Simulation summary

AgNiPdF6 in P42nm / r2SCAN+U / mean net atomic charge of Ag from Bader analysis 1.18 e / mean net atomic charge of Ni from Bader analysis 1.52 e / mean net atomic charge of Pd from Bader analysis 1.42 e / mean net atomic charge of F from Bader analysis -0.69 e
orthorhombic Ir₅In₆ in Immm, orthorhombic / r²SCAN / mean net atomic charge of Ir from Bader analysis -0.99 e / mean net atomic charge of In from Bader analysis 0.83 e
orthorhombic Sr₃Ag₂In₉ in Immm, orthorhombic / r²SCAN / mean net atomic charge of Sr from Bader analysis 1.35 e / mean net atomic charge of Ag from Bader analysis -0.44 e / mean net atomic charge of In from Bader analysis -0.35 e
orthorhombic YNiPt in Imma, orthorhombic / r²SCAN / mean net atomic charge of Y from Bader analysis 1.65 e / mean net atomic charge of Ni from Bader analysis -0.33 e / mean net atomic charge of Pt from Bader analysis -1.31 e
triclinic V(C₄O₄)(OH)·3H₂O in P1̄, triclinic / r2SCAN+U+rVV10 / mean net atomic charge of V from Bader analysis 2.03 e / mean net atomic charge of H from Bader analysis 0.65 e / mean net atomic charge of C from Bader analysis 0.88 e / mean net atomic charge of O from Bader analysis -1.27 e
orthorhombic PtP₂O₆ in Pmna, orthorhombic / r²SCAN / mean net atomic charge of Pt from Bader analysis 1.04 e / mean net atomic charge of P from Bader analysis 3.87 e / mean net atomic charge of O from Bader analysis -1.46 e
La3RhPt8 in R-3m / r²SCAN / mean net atomic charge of La from Bader analysis 1.62 e / mean net atomic charge of Rh from Bader analysis -0.38 e / mean net atomic charge of Pt from Bader analysis -0.56 e
monoclinic CoBr₂·2H₂O in C2/m, monoclinic / r2SCAN+U+rVV10 / mean net atomic charge of Co from Bader analysis 1.30 e / mean net atomic charge of O from Bader analysis -1.24 e / mean net atomic charge of H from Bader analysis 0.62 e / mean net atomic charge of Br from Bader analysis -0.64 e
LaPd3S4 in Pm-3n / r²SCAN / mean net atomic charge of La from Bader analysis 1.92 e / mean net atomic charge of Pd from Bader analysis 0.30 e / mean net atomic charge of S from Bader analysis -0.71 e
rhombohedral Y₅Sc₃S₈ in R3̄m, rhombohedral / r²SCAN / mean net atomic charge of Y from Bader analysis 1.73 e / mean net atomic charge of Sc from Bader analysis 1.62 e / mean net atomic charge of S from Bader analysis -1.69 e
orthorhombic BaAgIn in Pnma, orthorhombic / r²SCAN / mean net atomic charge of Ba from Bader analysis 1.17 e / mean net atomic charge of Ag from Bader analysis -0.81 e / mean net atomic charge of In from Bader analysis -0.36 e
triclinic SrPuO₂(SeO₃)₂ in P1̄, triclinic / r2SCAN+U / mean net atomic charge of Sr from Bader analysis 1.69 e / mean net atomic charge of Pu from Bader analysis 2.80 e / mean net atomic charge of Se from Bader analysis 2.08 e / mean net atomic charge of O from Bader analysis -1.08 e